DFT results

BiAlS3 in P21/m, no. 11 by r²SCAN+rVV10 → net moment 0.0 μB/atom
MgPt in P4/mmm, no. 123 by r²SCAN-L → net moment 0.0 μB/atom
Yb3AsN in Pnma, no. 62 by r²SCAN → net moment 0.0 μB/atom
Ti2Sn2F15 in P1 by r²SCAN+U+rVV10 → net moment 0.0 μB/atom
Mo3SClF23 in I4mm, no. 107 by optB86b-vdW → net moment 0.0 μB/atom
rutile (titania) by r²SCAN → net moment 0.0 μB/atom
Ca7Ta8O27 in R3m, no. 160 by r²SCAN → net moment 0.0 μB/atom
Fe5Si2B in I4/mcm, no. 140 by r²SCAN → net moment 0.0 μB/atom
MgPdWO6 in P312, no. 149 by r²SCAN → net moment 0.0 μB/atom
Ba4Cu5Ag in R3m, no. 160 by r²SCAN → net moment 0.0 μB/atom
Th2O2S in P-3m1, no. 164 by PBEsol → net moment 0.0 μB/atom
Na2MgPt3 in P63/mmc by r²SCAN → net moment 0.0 μB/atom
Y7Te8I5 in P1, no. 1 by r²SCAN+rVV10 → net moment 0.0 μB/atom
Rb4Cd2WO2F10 in Pm, no. 6 by r²SCAN+rVV10 → net moment 0.0 μB/atom
Rb2TlBaLa4Ta5O21 in C2/m, no. 12 by PBEsol → net moment 0.0 μB/atom
beta′-As2Te3 in P21/m by r²SCAN+D4 → net moment 0.0 μB/atom
HgCdSeS in R3m, no. 160 by r²SCAN+rVV10 → net moment 0.0 μB/atom
Hf2SnGeO8 in I-42m, no. 121 by r²SCAN → net moment 0.0 μB/atom
AcNi2As2 in Imm2, no. 44 by r²SCAN → net moment 0.0 μB/atom
MgSnF4 in C2, no. 5 by r²SCAN+rVV10 → net moment 0.0 μB/atom
Fe3Ni4Al in I4/mmm by r²SCAN → net moment 1.4 μB/atom
Cu28SiO4 in P-43m by r²SCAN → net moment 0.0 μB/atom
Li2Ca6YMg2Co4MnSi8O32 in P1 by r²SCAN (remark: the magnetic order is undecided) → net moment 0.1 μB/atom
DyBO3 in C2/c by r²SCAN (remark: 4f moments left out) → net moment 0.0 μB/atom